DFT results

When the reaction BH3(g) → BH2* + H* (dissociative adsorption) at two neighbouring top atoms (bare C and bare C) on otherwise H-covered diamond(111) (0.88 nm² cell) is calculated with RPBE//r²SCAN+rVV10 (remark: not checked against measurements; a structure isn't fully relaxed; its electronic state is in doubt), the energy of the product relative to the separated reactants is -3.17 eV.
We ran rev-vdW-DF2 on the reaction SiCH3* → CH3* + Si* on Ni/Si-terminated NiSi(010) (axes b < a < c) (remark: not checked against measurements) and found that its ΔE$_{rxn}$ (species adsorbed separately) is 0.02 eV.
When dissociation of adsorbed N$_2$H$_4$ into 2 NH$_2$* on Rh(111) precovered with 1.9 EtCp nm⁻² (1.57 nm² cell) is calculated with rev-vdW-DF2 (remark: not checked against measurements), the ΔE$_{rxn}$ (species adsorbed separately) is -1.25 eV.
We ran optB88-vdW//rev-vdW-DF2 on the reaction Ta((CH3)3CN)(N(CH3)2)3(NH2)* → Ta((CH3)3CN)(N(CH3)2)2(NH2)* + N(CH3)2* on N-terminated ε-TaN(10-11) (remark: this method puts whole depositions too far uphill) and found that its ΔE$_{rxn}$ (species adsorbed separately) is -2.05 eV.
We ran rev-vdW-DF2 on the surface reaction AlH$_3$Cl_ads → AlH$_2$Cl_ads + H_ads on RuAl(110), Al/Ru termination (remark: this method puts whole depositions too far uphill) and found that its ΔE$_{rxn}$ (species adsorbed separately) is -1.09 eV.
When the reaction Pt(CO)* → Pt* + CO* on Si-terminated PtSi(011) (axes b < a < c) precovered with 5.1 Cl per nm² (1.58 nm² cell) is calculated with rev-vdW-DF2 (remark: this method puts whole depositions too far uphill; the surface itself rearranges), the ΔE$_{rxn}$ (species adsorbed separately) is 1.37 eV.
When the reaction SiCl2CH2CHCH2* → SiClCH2CHCH2* + Cl* on Co/Si-terminated CoSi2(110) is calculated with rev-vdW-DF2 (remark: not checked against measurements; the surface itself rearranges), the ΔE$_{rxn}$ (species adsorbed separately) is 0.09 eV.
We ran r²SCAN+rVV10//rev-vdW-DF2 on the reaction SiI2* → SiI* + I* on Mo/Si-terminated tetragonal MoSi2(110) (remark: not checked against measurements) and found that its ΔE$_{rxn}$ (species adsorbed separately) is -0.40 eV.
We ran rev-vdW-DF2 on r²SCAN+rVV10 geometries on the reaction Se-Se + H2S → Se-SH + H-Se of one molecule with one Se-Se bond in glassy GeSe$_2$ (mean over 3 typical bonds) (remark: the same calculation in r2SCAN+rVV10 missed its lab check on reaction energies; a learned potential made the glass; many such bonds gave no path) and found that its E(product) − E(empty glass) − E(free molecule) is 0.18 eV.
When the reaction AlH(acac)* → Al(acac)* + H* on Al/Cu-terminated θ-CuAl2(101) (acac: acetylacetonate) is calculated with RPBE//rev-vdW-DF2 (remark: this method puts whole depositions too far uphill), the ΔE$_{rxn}$ (species adsorbed separately) is 0.11 eV.
We ran r²SCAN+rVV10//rev-vdW-DF2 on the reaction Ti(CH3)2(Cp)* → Ti(CH3)(Cp)* + CH3* on Si/Ti-terminated C54-TiSi2(131) (axes a < b < c) (remark: this method puts whole depositions too far uphill) and found that its ΔE$_{rxn}$ (species adsorbed separately) is -0.50 eV.
We ran rev-vdW-DF2 on the reaction HCOOH* → HCOO* + H* on Mo(321) precovered with 7.2 Cl per nm² (1.11 nm² cell) (remark: not checked against measurements; the layer rearranges into a higher form than its reference, and a lower one may exist) and found that its ΔE$_{rxn}$ (species adsorbed separately) is -0.82 eV.